DFT (r2SCAN) predicts that a Ga atom (bonded to 3 O and 1 H; to 4 O without the defect; 1.77 Å from the defect) at an O vacancy holding one H (charge +1; as H on metal; the missing O was bonded to 3 Ga; nearest metals Ga at 1.8 Å, Ga at 2.0 Å, Ga at 2.5 Å, Ga at 3.4 Å and In at 3.6 Å) in amorphous In-Ga-Zn oxide (In:Ga:Zn = 1:4:1) (remark: such values missed their lab check; a learned potential made the glass) has a ⁷¹Ga quadrupole coupling constant (C_Q) of 27.1 MHz and an asymmetry parameter of the nuclear quadrupole interaction of 0.39.

B3LYP-D4/C-PCM with no outer waters predicts that the aqueous [Mn(C$_{2}$H$_{8}$N$_{2}$)(OH)(H$_{2}$O)$_{2}$]⁺ ion (distorted trigonal bipyramidal, sextet, ligand bound by 2 amine N; ligand, in any protonation state: ethylenediamine) has a shortest Mn–amine N bond distance of 2.239 angstrom, a longest Mn–N bond to the ligand's amino group of 2.268 angstrom, a bond distance between manganese and the hydroxyl oxygen of 1.990 angstrom, a shortest manganese–water bond length of 2.224 angstrom and a Mn–H2O bond length (max) of 2.284 angstrom.

PBEsol on r²SCAN geometries predicts that Ag$_{\mathrm{Ti}}$ in RuTi in Pm$\bar{3}$m (remark: not checked against measurements; may not be converged with the cell's size) has a heat of solution of silver (references: bulk Ag and bulk Ti) of 2.52 eV.

r²SCAN on r²SCAN+rVV10 geometries predicts that a C atom (in C2H6N; bonded to 3 H and N; one of 2 alike) of the adsorbed product of the step SiMe3(NMe2) → SiMe3* + NMe2* on pristine Rh(111) (surface coverage 1.01 nm⁻²) (remark: the product may have lower forms) has a ground-state Bader charge of C of 0.35 e, a Bader charge of C with the core hole (hole charge included) of -0.74 e and a number of electrons gained by the adsorbate on core-hole formation from Bader analysis, which overestimates the charge transfer of 0.60.

binary-encounter-Bethe (BEB) theory on Hartree-Fock orbitals with an ωB97M-V threshold predicts that gaseous SbOCl3 (name: trichlorooxoantimony) (remark: this method missed its lab check) has a peak electron-impact TICS of 13.4 Å².

HSE06-D3(BJ)//r²SCAN+rVV10 predicts that the ligand transfer F* + Al(CH3)3 → CH3* + AlF(CH3)2, which hands CH3 to a top Zr atom (originally bonded to 6 F) on (100) crystal plane of beta-phase ZrF$_{4}$, as a surface (surface unit cell of 1.54 nm²) (remark: not checked against measurements) has an energy of the lowest-energy bound state located relative to the separated reactants of -1.79 eV and a reaction energy from the most strongly bound state found to the separated products of 2.01 eV.

hybrid DFT (HSE06) gives B on Si's site next to Mg on Si's site in 4H-SiC in P63mc (in its lowest form at each charge) (remark: the spin is unsure; not checked against measurements) an ε(-1/-2) − E$_{VBM}$ at ΔV/V = -1.5% (hydrostatic) of 1.137 eV, an ε(-1/-2) − E$_{VBM}$ at ΔV/V = +1.5% (hydrostatic) of 1.117 eV, a Fermi level above E$_{V}$ at which the stable charge state changes between -1 and -2, with -2% biaxial strain in the (001) plane of 1.140 eV, a Fermi level above E$_{V}$ at which the stable charge state changes between -1 and -2, with +2% biaxial strain in the (001) plane of 0.981 eV, a (-1/-2) charge transition level above the VBM at -1% strain under uniaxial stress along [100], most favorable defect orientation of 1.089 eV and a (-1/-2) charge transition level above the VBM at +1% strain under uniaxial stress along [100], most favorable defect orientation of 1.077 eV.

DFT (r2SCAN) gives an H atom (neighbours In at 1.77 Å (which has 5 O), In at 2.28 Å (6 O); nearest O at 2.25 and 2.55 Å) at an O vacancy holding two H (charge 0; as two H on metals; the missing O was bonded to 2 In and 1 Zn; nearest metals Zn at 1.9 Å, In at 2.2 Å, In at 2.4 Å, Zn at 3.2 Å and In at 3.4 Å) in indium zinc oxide (amorphous, 5 In per 1 Zn) (remark: such values missed their lab check, which had only other elements; a learned potential made the glass; the structure isn't a minimum in HSE06) a ²H quadrupole coupling constant C_Q of 0.046 MHz and an asymmetry parameter of the nuclear quadrupole interaction of 0.39.

LDA on r²SCAN+rVV10 geometries gives an unsupported 6-cation-layer (001) slab cleaved from ferroelectric o-ZrO$_{2}$ (Pca21) ([001] polar axis, 1×2 in-plane cell, 2 × (OH⁻ added to the positive side, H⁺ to the negative side), 2 × Zr→Sm substitution and 1 × O vacancy in each 53 Å² cell, dopants at mid-thickness) (remark: not checked against measurements; the doped film is only metastable; includes a rearrangement of a face) an E$_{sol}$(Sm), bixbyite Sm$_{2}$O$_{3}$ consumed, monoclinic ZrO$_{2}$ released of -0.171 eV per Sm.

HISS predicts that P on Si's site near the interface of nitrided SiO2 on the polar faces of 4H-SiC (interface 1, nitrided SiO$_{2}$ against the Si face ((0001)) of 4H-SiC, 3.3 Å into the 4H-SiC) (remark: one site in one model; the same calculation in HSE06 missed its lab check) has a defect level (+1/-1) above E$_{V}$ of 4H-SiC of 3.48 eV.

DFT (r2SCAN) gives Mo-for-Al substitution at the Σ11 (113)[1$\bar{1}$0] STGB of L1₂-ordered Al$_{3}$Sc (areal solute density 0.9 atoms/nm²) (remark: not checked against measurements) a ΔE$_{seg}$, most stable site, referenced to the like site in bulk Al$_{3}$Sc (negative for binding) of -0.15 eV.

DFT (r2SCAN) gives Al on Zn's site next to In on Zn's site in zinc-blende ZnSe in F-43m (charge 0, atom: Al with 4 Se at 2.45 to 2.58 Å and 1 In at 2.76 Å, part of the defect) a ground-state Bader charge of Al of 2.08 e.